## Pd7Ge (Fm-3m), biaxially strained by +2.4% in the (001) plane
WC results
D(E) averaged from about 0.2 eV below to about 0.2 eV above E_F: 1.306 states/eV per atom

## UFe2Si2 (I4/mmm), +2.25% biaxial strain in the (001) plane
LDA (VWN) results
D(E) averaged from about 0.2 eV below to about 0.2 eV above E_F: 0.894 states/eV per atom
maximum site-projected spin moment: 0.005 μ_B

## FeAu3Cu (C2/c)
DFT (PBEsol) results
D(E) averaged from about 0.2 eV below to about 0.2 eV above E_F: 0.597 states/eV per atom
spin polarisation in the vicinity of the Fermi level: -49.58 %
maximum site-projected spin moment: 3.072 μ_B

## CV2 (P-3m1), uniaxially strained by +1.2% along [0001]
r2SCAN meta-GGA results
D(E) averaged from about 0.2 eV below to about 0.2 eV above E_F: 0.407 states/eV per atom
mean carrier speed at the Fermi energy: 2.361 10⁵ m/s
elastic strain energy: 2.131 meV/atom
longitudinal stress in uniaxial tension (+) or compression (−): 5.183 GPa

## WSbBi (I4/mmm), +1.6% uniaxial strain along [001], other dimensions held
vdW-DF-C09 results
D(E) averaged from about 0.2 eV below to about 0.2 eV above E_F: 0.441 states/eV per atom

## Pt2CoAl2 (I4/mmm)
PBEsol+SOC results
D(E) averaged from about 0.2 eV below to about 0.2 eV above E_F: 0.921 states/eV per atom
maximum site-projected spin moment: 1.604 μ_B
maximum magnitude of the site-projected orbital moment: 0.039 μ_B

## ordered Hf2TiSi0.5Ge1.5 (Amm2), uniaxially strained by +2.4% along [100]
DFT (PBEsol) results
D(E) averaged from about 0.2 eV below to about 0.2 eV above E_F: 0.905 states/eV per atom
elastic strain energy: 5.485 meV/atom
longitudinal stress in uniaxial tension (+) or compression (−): 4.077 GPa

## NpCuPO (P4/nmm), under uniaxial strain of +2.4% in the [001] direction, other dimensions fixed
DFT (PBEsol) results
D(E) averaged from about 0.2 eV below to about 0.2 eV above E_F: 1.389 states/eV per atom
spin polarisation in the vicinity of the Fermi level: 94.28 %
maximum site-projected spin moment: 2.717 μ_B
elastic strain energy: 4.895 meV/atom
longitudinal stress in uniaxial tension (+) or compression (−): 4.604 GPa

## Ti7Bi (I4/mmm), biaxially strained by -3% in the (110) plane
DFT-LDA results
D(E) averaged from about 0.2 eV below to about 0.2 eV above E_F: 1.397 states/eV per atom

## GdRuGe2 (P21/m)
DFT (PBEsol) results
D(E) averaged from about 0.2 eV below to about 0.2 eV above E_F: 0.437 states/eV per atom
spin polarisation in the vicinity of the Fermi level: -18.64 %
maximum site-projected spin moment: 6.782 μ_B

## TaW2Al (Fm-3m), on the lattice of TaW2Cu
DFT-LDA results
D(E) averaged from about 0.2 eV below to about 0.2 eV above E_F: 0.863 states/eV per atom
mean carrier speed at the Fermi energy: 4.612 10⁵ m/s

## Sr2Pd3ZnGe4 (P-4m2)
HSE06 hybrid DFT results
D(E) averaged from about 0.2 eV below to about 0.2 eV above E_F: 0.361 states/eV per atom

## ordered Sn0.6Si0.4 (Imma)
DFT (PBEsol) results
D(E) averaged from about 0.2 eV below to about 0.2 eV above E_F: 0.074 states/eV per atom

## Ti3FeTe6 (R-3)
DFT (PBEsol) results
D(E) averaged from about 0.2 eV below to about 0.2 eV above E_F: 0.658 states/eV per atom
isotropic shear modulus μ (Hill approximation): 50.69 GPa
Young's modulus E in the Hill approximation: 122.6 GPa
elastic tensor component C11: 119.5 GPa
elastic tensor component C12: 35.31 GPa
elastic tensor component C13: 49.69 GPa

## LaIn3 (Pm-3m)
DFT (PBEsol) results
remark: doubtful
D(E) averaged from about 0.2 eV below to about 0.2 eV above E_F: 0.601 states/eV per atom
mean carrier speed at the Fermi energy: 4.616 10⁵ m/s

## ZrCoPtAl (F-43m), same cell size and shape as TiCoPtAl
r2SCAN meta-GGA results
D(E) averaged from about 0.2 eV below to about 0.2 eV above E_F: 0.188 states/eV per atom
mean carrier speed at the Fermi energy: 4.061 10⁵ m/s
spin polarisation in the vicinity of the Fermi level: 60.75 %
maximum site-projected spin moment: 1.652 μ_B

## Hf2NbMo3 (R-3m)
mBEEF results
D(E) averaged from about 0.2 eV below to about 0.2 eV above E_F: 0.594 states/eV per atom

## Mn2Pt3 (I4/mmm)
BEEF-vdW results
remark: not the ground state
D(E) averaged from about 0.2 eV below to about 0.2 eV above E_F: 0.572 states/eV per atom
spin polarisation in the vicinity of the Fermi level: 14.20 %
maximum site-projected spin moment: 3.837 μ_B

## Ru3PtNiAl5 (P4mm), +1.5% shear, axes [001] and [100]
HSE06 hybrid DFT results
D(E) averaged from about 0.2 eV below to about 0.2 eV above E_F: 0.221 states/eV per atom
elastic strain energy: 1.024 meV/atom
shear stress: 1.670 GPa

## Heusler TiRu2Al (Fm-3m)
LAK results
D(E) averaged from about 0.2 eV below to about 0.2 eV above E_F: 0.871 states/eV per atom
mean carrier speed at the Fermi energy: 3.325 10⁵ m/s

## WGaBr6 (F-43m), on the lattice of WGaCl6
WC results
D(E) averaged from about 0.2 eV below to about 0.2 eV above E_F: 0.577 states/eV per atom

## Nb4ZnC2As (P-6m2), +1.5% biaxial (0001) strain at constant perpendicular cell length
r2SCAN meta-GGA results
D(E) averaged from about 0.2 eV below to about 0.2 eV above E_F: 0.335 states/eV per atom
elastic strain energy: 8.270 meV/atom
average in-plane stress (tensile positive): 6.006 GPa

## TaTi2 (Fd-3m)
SCAN results
D(E) averaged from about 0.2 eV below to about 0.2 eV above E_F: 1.518 states/eV per atom
spin polarisation in the vicinity of the Fermi level: 0.33 %
maximum site-projected spin moment: 0.713 μ_B

## CaScSb2 (I4/mmm)
r2SCAN meta-GGA results
D(E) averaged from about 0.2 eV below to about 0.2 eV above E_F: 0.716 states/eV per atom

## PdSn4 (Ccce), +3% uniaxial strain along [100]
WC results
D(E) averaged from about 0.2 eV below to about 0.2 eV above E_F: 0.413 states/eV per atom

## CoCuBi3 (P63mc), same cell size and shape as CoCuSn3
SCAN+rVV10 results
D(E) averaged from about 0.2 eV below to about 0.2 eV above E_F: 0.574 states/eV per atom

## IrCu4Al2 (R-3m)
DFT-LDA results
D(E) averaged from about 0.2 eV below to about 0.2 eV above E_F: 0.351 states/eV per atom

## ZrPd (P4/nmm)
HSE06 hybrid DFT results
D(E) averaged from about 0.2 eV below to about 0.2 eV above E_F: 0.530 states/eV per atom
mean carrier speed at the Fermi energy: 3.190 10⁵ m/s
isotropic shear modulus μ (Hill approximation): 53.26 GPa
Young's modulus E in the Hill approximation: 140.8 GPa
elastic tensor component C11: 173.9 GPa
elastic tensor component C12: 122.0 GPa

## ordered CrTeCl0.5I0.5 (Pmm2)
optB88-vdW results
D(E) averaged from about 0.2 eV below to about 0.2 eV above E_F: 0.264 states/eV per atom
spin polarisation in the vicinity of the Fermi level: 72.85 %
maximum site-projected spin moment: 3.134 μ_B

## BaLaTi2N5 (P4/mmm), same cell size and shape as BaLaTi2O5
DFT-LDA results
D(E) averaged from about 0.2 eV below to about 0.2 eV above E_F: 0.622 states/eV per atom

## CrPt5 (P4/mmm)
DFT (PBEsol) results
D(E) averaged from about 0.2 eV below to about 0.2 eV above E_F: 1.270 states/eV per atom
spin polarisation in the vicinity of the Fermi level: 5.28 %
maximum site-projected spin moment: 0.447 μ_B

## Mn3Ta5 (P4/mmm)
r2SCAN meta-GGA results
D(E) averaged from about 0.2 eV below to about 0.2 eV above E_F: 0.311 states/eV per atom